Simulation summary

At the r2SCAN level, an O atom (bonded to 4 In; 2.46 Å from the defect) at interstitial H (charge -1; as H on metal; nearest metals In at 1.9 Å, In at 1.9 Å, In at 3.0 Å, In at 3.1 Å and In at 3.4 Å) in indium zinc oxide (amorphous, 2 In per 1 Zn) (remark: not checked against measurements; a learned potential made the glass; the structure isn't a minimum in HSE06; usually not the lowest form at this charge; without the cell's charged background, about 0.2 eV higher per unit of positive charge; with the core hole its sign may differ) shows an initial-state O 1s binding energy relative to the average for oxygen in the defect-free film of 0.26 eV and an initial-state chemical shift of the O 1s XPS binding energy from the same atom's defect-free value of -0.40 eV.